DFT results

PBE gives Sn substituting for Si (next to 3 Ni and 6 Pd) in PdNiSi in P31m (1 in 9) (remark: doubtful: it includes the strain energy of another functional's geometry) a substitution energy of 1.33 eV. AM05 predicts that the Ir_Co defect in MnFe6Co in P4/mmm, No. 123 (on 1 of 4 sublattice sites) (remark: doubtful: it includes the strain energy of another functional's geometry) has a substitution energy of 0.21 eV. r²SCAN gives O substituting for N (next to 3 Hf and 3 Nb) in Hf3ZrNb4N8 in P-6m2 (1 in 16) a substitution energy of -1.19 eV. PET-MAD-S 1.6 (machine-learned potential) gives the Ba_Rb defect in vacancy-ordered double perovskite Rb2SnBr6 (on 1 of 8 sublattice sites) a substitution energy of -2.31 eV. LAK predicts that the Pb_Ti defect in delta-TiN (on 1 of 16 sublattice sites) (remark: doubtful: it includes the strain energy of another functional's geometry) has a substitution energy of 9.04 eV. PET-OMAD-S (machine-learned potential) predicts that P substituting for Si in Si in R-3m (under -2.4% of biaxial strain in the (111) plane, 1 in 32) has a substitution energy of 0.04 eV. LDA predicts that a vanadium substitutional on Ga in alpha-GaF3 (on 1 of 8 sublattice sites) (remark: doubtful: it includes the strain energy of another functional's geometry) has a substitution energy of -0.68 eV. PBE predicts that the Ni_Zn defect (site 1 of 5) in CdZn5O6 in P3m1, No. 156 (on 1 of 15 sublattice sites) has a substitution energy of 2.21 eV.